Task: estimate the r²SCAN result for Rb2MoO4 in C2/m.
Answer: rigidity modulus 10 GPa and modulus of elasticity 28 GPa

Task: estimate the r²SCAN+rVV10 result for InAgTe$_{2}$ in I-42d, tetragonal.
Answer: rigidity modulus 14 GPa and modulus of elasticity 37 GPa

Q: What does r²SCAN give for Sc$_{2}$Zn$_{4}$AgNaO$_{8}$ in P-3m1, trigonal?
A: The rigidity modulus is 46 GPa and the modulus of elasticity is 123 GPa.

Task: estimate the r²SCAN+U result for VSbO3 in Pnma.
Answer: rigidity modulus 72 GPa and modulus of elasticity 187 GPa

Task: estimate the r²SCAN result for Be8GeSi2As2Se7 in Pmn21.
Answer: rigidity modulus 57 GPa and modulus of elasticity 138 GPa

Q: What does r²SCAN give for CoFe$_{6}$Ti in I4/mmm, tetragonal?
A: The rigidity modulus is 81 GPa and the modulus of elasticity is 210 GPa.

Task: estimate the r²SCAN+rVV10 result for ZrI$_{2}$ in R-3m, rhombohedral.
Answer: rigidity modulus 19 GPa and modulus of elasticity 46 GPa

Q: What does r²SCAN give for AlCuSi$_{2}$As$_{4}$ in P-42c, tetragonal?
A: The rigidity modulus is 50 GPa and the modulus of elasticity is 125 GPa.

Q: What does r²SCAN+rVV10 give for NOPF$_{6}$ in P2$_{1}$2$_{1}$2$_{1}$, orthorhombic?
A: The rigidity modulus is 9 GPa and the modulus of elasticity is 23 GPa.

Task: estimate the r²SCAN result for CuNi$_{4}$CoMn$_{2}$ in I4/mmm, tetragonal.
Answer: rigidity modulus 79 GPa and modulus of elasticity 206 GPa

Q: What does r²SCAN give for ScYTe$_{2}$Se$_{2}$ in P2$_{1}$/c, monoclinic?
A: The rigidity modulus is 22 GPa and the modulus of elasticity is 55 GPa.

Q: What does r²SCAN+U give for Mo$_{2}$WO$_{6}$ in P4$_{2}$/mnm, tetragonal?
A: The rigidity modulus is 79 GPa and the modulus of elasticity is 210 GPa.

Task: estimate the r²SCAN result for SnCu$_{4}$Mn in F-43m, cubic.
Answer: rigidity modulus 63 GPa and modulus of elasticity 163 GPa

Task: estimate the r²SCAN result for Pd5CuHg3 in P63/mcm.
Answer: rigidity modulus 26 GPa and modulus of elasticity 74 GPa

Q: What does r²SCAN give for Ba3SrGa3Al3O12Te in R3c?
A: The rigidity modulus is 34 GPa and the modulus of elasticity is 90 GPa.

Q: What does r²SCAN give for PbSr$_{2}$RaTe$_{4}$ in Pmmm, orthorhombic?
A: The rigidity modulus is 20 GPa and the modulus of elasticity is 50 GPa.

Q: What does r²SCAN give for Li$_{2}$Ge$_{2}$As$_{2}$O$_{10}$ in R3, rhombohedral?
A: The rigidity modulus is 26 GPa and the modulus of elasticity is 70 GPa.

Task: estimate the r²SCAN result for ScIr(BO3)2 in R-3.
Answer: rigidity modulus 87 GPa and modulus of elasticity 228 GPa

Q: What does r²SCAN give for ThB$_{12}$ in Fm-3m, cubic?
A: The rigidity modulus is 219 GPa and the modulus of elasticity is 502 GPa.

Q: What does r²SCAN+rVV10 give for Pb$_{2}$Nb$_{2}$Te in P4/nmm, tetragonal?
A: The rigidity modulus is 24 GPa and the modulus of elasticity is 62 GPa.

Q: What does r²SCAN+rVV10 give for Y2PSe in P4/mmm?
A: The rigidity modulus is 61 GPa and the modulus of elasticity is 149 GPa.

Task: estimate the r²SCAN result for BiNa$_{3}$Sb$_{2}$Se$_{6}$ in P-1, triclinic.
Answer: rigidity modulus 20 GPa and modulus of elasticity 45 GPa

Task: estimate the r²SCAN+rVV10 result for NbI$_{3}$ in Pmmn, orthorhombic.
Answer: rigidity modulus 11 GPa and modulus of elasticity 27 GPa

Task: estimate the r²SCAN result for MgBa$_{4}$Sb$_{3}$O$_{12}$ in Im-3m, cubic.
Answer: rigidity modulus 88 GPa and modulus of elasticity 217 GPa